Simulation summary

| crystal | case | method | remark | result |
|---|---|---|---|---|
| amorphous SiO2 with 4.1 OH per nm² | reaction O-[C5H15N2Si]* + Ru(EtCp)2 → O-Ru(EtCp)* + [C5H15N2Si]EtCp (Ru(EtCp)2 = bis(ethylcyclopentadienyl)ruthenium) at a full inhibitor layer of tris(dimethylamino)(methyl)silane (bound by SiMe(NMe2)3 + H* → SiC5H15N2* + C2H7N; 1.4 per nm²), 1.45 nm² cell, gas at 10 Pa | transition-state theory on rev-vdW-DF2//r2SCAN+rVV10 | not checked against measurements; from a constrained structure, not a true saddle; one patch of a glass that a learned potential made; the final products' energy is unknown; the slab has a lower form; with estimated vibrations | lg(r_net / s⁻¹) per site, competing pathways excluded, T = 150 °C -52.2; lg(r_net / s⁻¹) per site, competing pathways excluded, T = 250 °C -42.9; lg(r_net / s⁻¹) per site, competing pathways excluded, T = 350 °C -36.5 |
| [Bi(NH₃)₅(H₂O)₂]³⁺ + NH₃ ⇌ [Bi(NH₃)₆(H₂O)]³⁺ + H₂O in water | - | DLPNO-CCSD(T)/CBS//B3LYP-D4 plus ωB97M-V/SMD solvation with no outer waters | the same calculation in ωB97M-V/SMD missed its lab check; the method's mean absolute error on like measurements is 9.5 log units | lg K for complex formation at 25 °C 1.2 |
| Td-niobium iridium tetratelluride | structure optimized with r2SCAN, axes chosen so that c > b > a | DFT (PBEsol) | without dispersion, so weakly bound layers or chains may lie too far apart | product of bulk resistivity and electron mean free path for current along a, with constant mean free path 64.4 ×10⁻¹⁶ Ω m²; ρλ along the b axis at constant λ 337 ×10⁻¹⁶ Ω m²; ρλ along the c axis at constant λ 193 ×10⁻¹⁶ Ω m²; ρλ (constant λ, from direction-averaged σ) 127 ×10⁻¹⁶ Ω m² |
| Mo(110) (clean surface) | MoO2Cl2 adsorbed on a full inhibitor layer of benzotriazole (bound by benzotriazole → C6H5N3*; 2.0 per nm²), in-plane cell area 1.54 nm² | transition-state theory on rev-vdW-DF2//r2SCAN+rVV10 | not checked against measurements; with estimated vibrations | Arrhenius activation energy for molecular desorption (400 °C) 2.62 eV; base-10 logarithm of the rate constant for desorption of the intact molecule in s⁻¹ at 250 °C -7.1; base-10 logarithm of the rate constant for desorption of the intact molecule in s⁻¹ at 400 °C -1.4; base-10 logarithm of the rate constant for desorption of the intact molecule in s⁻¹ at 550 °C 2.1 |
| a-In–Ga–Zn–O with cation ratio In:Ga:Zn = 3:2:1 | O atom (bonded to 1 In, 2 Ga and 1 Zn at 1.90 to 2.29 Å), quenched structure 1, no defects | HSE06 on r2SCAN geometries | such values missed their lab check; a learned potential made the glass | ¹⁷O quadrupole coupling constant (C_Q) 3.09 MHz |
| metathesis reaction MoI₄ + AlCl₃ → MoClI₃ + AlCl₂I in the gas phase | - | PW6B95-D3(BJ)//ωB97X-D3(BJ) | not checked against measurements | heat of reaction ΔH at 298 K 22.2 kJ/mol |
| isolated neutral Pd–Bi diatomic system | ΔE = E_pair − ΣE_atom, lowest electronic state identified | scalar-relativistic PBE0 | not checked against measurements | pair potential V(r) at r = 0.4 Å 8443.3 eV; pair potential V(r) at r = 0.45 Å 5907.0 eV; pair potential V(r) at r = 0.5 Å 4273.0 eV; pair potential V(r) at r = 0.6 Å 2399.8 eV; pair potential V(r) at r = 0.7 Å 1392.8 eV; pair potential V(r) at r = 0.8 Å 828.1 eV |
| CH2C(C)OH adsorbed on Ir(211) | - | rev-vdW-DF2 | - | Bader charge on the adsorbate (net) -0.34 e; work function shift on adsorption at 1 adsorbate per 1.09 nm² -0.42 eV; harmonic ν_max of the adsorbate 3328 cm-1 |